Task: estimate the r2SCAN+rVV10 result for tetragonal (P42/nmc) Hf0.5Zr0.5O2 with Al on 12.5% of the cation sites and compensating vacancies on 3.12% of the O sites (clamped to the polar phase's (001) plane at -2% biaxial strain, in its own lowest orientation, one quasi-random Hf14Zr14Al4O62 cell) (remark: the tetragonal cell is distorted, and is tetragonal only on average).
Answer: effective coordination number of O 3.1 and mean bond length of O 2.078 Å